Computed values

## amorphous InGaZnO4 of low density (5.24 g/cm³), Zn atom (neighbours O at 1.95, 1.96, 1.99 and 2.01 Å; nearest metal In at 2.89 Å; 2.93 Å from the defect) at interstitial H (charge +1; as a hydroxyl; nearest metals Ga at 2.4 Å, Zn at 2.5 Å, In at 2.9 Å, Zn at 2.9 Å and Zn at 3.0 Å)
r2SCAN results
remark: such values missed their lab check; a learned potential made the glass; includes a lasting rearrangement of the glass
C_Q(⁶⁷Zn): 28.1 MHz
quadrupole asymmetry parameter η: 0.07

## a-InZnO (In:Zn = 1:3), Zn atom (bonded to 4 O at 1.89 to 2.08 Å), sample 2, generated by quenching, no defect introduced
r²SCAN with semicore states results
remark: such values missed their lab check; a learned potential made the glass
C_Q(⁶⁷Zn): -26.2 MHz